Calculated properties

formula & space group & system & theory & result \\
\hline
monoclinic HfO₂ & P2₁/c & defect pair of C incorporated on the O sublattice and Mg incorporated on the Hf sublattice (CO–MgHf), defect charge +2, O site with CN = 3, host d(O–Hf) = 2.04–2.14 Å & DFT-r2SCAN & mean Bader charge on the 2 O atoms in the lower-valued of 2 groups at 3.5 Å from the defect centre -1.33 e; Bader charge on a single O atom at 3.5 Å from the defect centre, the higher of 2 distinct values there -1.29 e; O Bader charge (one atom, 4.0 Å from the defect center) -1.30 e; Hf Bader charge (one atom, 4.1 Å from the defect center) 2.65 e; O Bader charge (one atom, 4.1 Å from the defect center) -1.34 e \\
alpha-quartz SiO₂ & P3₂21 & defect pair of C incorporated on the Si sublattice and a H interstitial (C_Si–Hᵢ), in the q = +1 charge state & DFT-r2SCAN & O Bader charge (one atom, 3.8 Å from the defect center) -1.62 e; Si Bader charge (one atom, 4.0 Å from the defect center) 3.23 e; O Bader charge (one atom, 4.3 Å from the defect center) -1.62 e \\
chlorinated α-Al2O3(0001), with 5.1 terminal Cl and 5.1 bridging OH per nm² & - & surface O atom (bonded to H and 3 Al; 2.6 Å below the surface's top heavy atom; one of 7 alike) & r2SCAN on r2SCAN+rVV10 geometries & net Bader charge of the oxygen atom in the ground state -1.53 e; q_Bader(O) with the core hole (hole charge included) -0.95 e \\